crystal  case  functional  remark  result
Sc/F co-substituted tetragonal ZrO₂ of space group P42/nmc, with Sc on 6.25% of cation sites and F on 3.12% of anion sites  zero pressure, one Zr₃₀Sc₂O₆₂F₂ SQS  r2SCAN+rVV10  this method missed its lab check  average low-frequency dielectric constant at constant strain 48.6; lowest principal static κ at fixed strain 18.5; ε2^S (static, ε1^S ≤ ε2^S ≤ ε3^S, principal values) 59.9; maximum principal static dielectric constant, strain-clamped 67.5
gas-phase ion-pair formation e⁻ + ZnMe2(PH3) → ZnMe(PH3)⁺ + CH3⁻ + e⁻  -  CCSD(T)//ωB97X-D3(BJ)  not checked against measurements  0 K thermochemical threshold energy 8.43 eV
initially unpassivated copper (100) surface with bromine adsorbed to an areal density of 7.9 atoms/nm²  reaction Br(g) → Br(surface), 1.01 nm² supercell  RPBE//r2SCAN+rVV10  r2SCAN+rVV10 missed its lab check  average ΔE of reaction over the coverage range from zero to the present coverage -2.38 eV
surface dissociation step Ti(NH₃)I* + * → Ti(NH₃)* + I* on N/Ti-terminated TiN(100)  -  harmonic transition-state theory on r2SCAN+rVV10//rev-vdW-DF2  the same calculation in rev-vdW-DF2 missed its lab check on barriers  log10 of the rate constant of the forward reaction in s⁻¹ at 200 °C 0.3; log10 of the rate constant of the forward reaction in s⁻¹ at 300 °C 2.7; log10 of the rate constant of the forward reaction in s⁻¹ at 400 °C 4.4